{"formula": "hydrogenated amorphous silicon carbide (SiC:H) with 42% H (modelled as Si40C44H60)", "case": "reaction Si-C + HCl → Si-Cl + H-C of one molecule with one Si-C bond, at one 1.88 Å bond picked for a low transition state, with the attacked Si bonded to 3 C and 1 Si, and the leaving C to 2 H and 2 Si at angles of 111°, 111° and 112° to the bond, with the molecule beside it, before it reacts", "xc": "r²SCAN+rVV10", "remark": "the glass is a bond-switching model", "Bader charge of the attacked Si [e]": 2.10, "Bader charge of the leaving C [e]": -1.39, "Bader charge of the molecule's Cl [e]": -0.37, "Bader charge of the transferred H [e]": 0.32}